Within r²SCAN, K₂NbH₆ in P6̄2m is found to have a current spin polarization along the optimal direction of 0.0 %, a maximum altermagnetic spin splitting of 0.00 eV and an average altermagnetic (AM) splitting of opposite-spin bands of 0.000 eV.
NaMnF₄ in P2₁/c was studied in r²SCAN+U+rVV10, where its current spin polarization along the optimal direction equals 0.0 %, its maximum altermagnetic spin splitting equals 0.00 eV, its average altermagnetic (AM) splitting of opposite-spin bands equals 0.000 eV and its energy gain of the most stable altermagnetic configuration over the lowest non-altermagnetic one equals -9.3 meV per magnetic atom.
Within r²SCAN, Li2MnOS in Pmma is found to have a current spin polarization along the optimal direction of 0.0 %, a maximum altermagnetic spin splitting of 0.00 eV, an average altermagnetic (AM) splitting of opposite-spin bands of 0.000 eV and an energy gain of the most stable altermagnetic configuration over the lowest non-altermagnetic one of -1.2 meV per magnetic atom.
Within r²SCAN+U, Fe₂O(AsO₄) in P2₁/c is found to have a current spin polarization along the optimal direction of 0.0 %, a maximum altermagnetic spin splitting of 0.00 eV, an average altermagnetic (AM) splitting of opposite-spin bands of 0.000 eV and an energy gain of the most stable altermagnetic configuration over the lowest non-altermagnetic one of -4.8 meV per magnetic atom.
MnPO4·H2O in C2/c was studied in r²SCAN+U, where its current spin polarization along the optimal direction equals 0.0 %, its maximum altermagnetic spin splitting equals 0.00 eV, its average altermagnetic (AM) splitting of opposite-spin bands equals 0.000 eV and its energy gain of the most stable altermagnetic configuration over the lowest non-altermagnetic one equals -4.2 meV per magnetic atom.
FeZrF₆ in P1̄ was studied in r²SCAN+U, where its current spin polarization along the optimal direction equals 0.0 %, its maximum altermagnetic spin splitting equals 0.00 eV and its average altermagnetic (AM) splitting of opposite-spin bands equals 0.000 eV.
CoVO(AsO4) in C2/c was studied in r²SCAN+U, where its current spin polarization along the optimal direction equals 0.0 %, its maximum altermagnetic spin splitting equals 0.00 eV, its average altermagnetic (AM) splitting of opposite-spin bands equals 0.000 eV and its energy gain of the most stable altermagnetic configuration over the lowest non-altermagnetic one equals -12.4 meV per magnetic atom.
Within r²SCAN+rVV10, Co₂(AsO₄)F in I4₁/amd is found to have a current spin polarization along the optimal direction of 0.0 %, a maximum altermagnetic spin splitting of 0.00 eV, an average altermagnetic (AM) splitting of opposite-spin bands of 0.000 eV and an energy gain of the most stable altermagnetic configuration over the lowest non-altermagnetic one of -0.4 meV per magnetic atom.